formula; symmetry; system; functional; remark; result
monoclinic NaLiMn3O6; C2; +3% uniaxial strain along [100], other dimensions held; PBEsol; -; total magnetic moment per atom 0.5 Bohr magnetons per atom
orthorhombic Zr2W3Ti3Si8; Pmm2; -; PBE; -; mean atomic volume 16 Å³/atom
hexagonal BaReO3; P63/mmc; -; rSCAN; doubtful: it includes the strain energy of another functional's geometry; formation energy -2.1 eV atom⁻¹
tetragonal ordered TiGa0.5Al0.5; P4/mmm; +1.5% biaxial strain in the (001) plane; PBE; -; mean atomic volume 16 Å³/atom
orthorhombic Mg2Cd; Cmcm; +2.4% uniaxial strain along [010], other dimensions held; PBE; -; "mean nearest-neighbour (NN) spacing 3.121 Å; minimum first-shell distance around Mg 3.109 Å; maximum distance from Mg to its first-shell neighbors 3.257 Å"
triclinic Ge2SiCN4O2; P1; -; PBEsol; -; "unit-cell edge length a 4.727 Å; cell parameter along the b axis 5.120 Å; lattice parameter c 5.120 Å; ρ 4.111 g/cm3; mean nearest-neighbour (NN) spacing 1.578 Å; minimum first-shell distance around C 1.427 Å"
rhombohedral AuAlSSe; R3m; -; PBE; -; "average DOS within approximately ±0.2 eV of the Fermi level 0.214 states/eV per atom; average Fermi velocity 4.407 10⁵ m/s"
rhombohedral Cd3SSe2; R3; -; r2SCAN; -; electron band mass 0.11 m0